| Crystal | Method | Remark | Minimum adsorbate–surface O–Rh distance [Å] | Minimum adsorbate–surface C–Rh distance [Å] | Adsorbate O–C bond length [Å] | Adsorbate C–F bond length [Å] |
|---|---|---|---|---|---|---|
| CF2O adsorbed on Rh(211) | rev-vdW-DF2 | some starts fell apart, so it may be short-lived | 2.15 | 2.06 | 1.36 | 1.38 |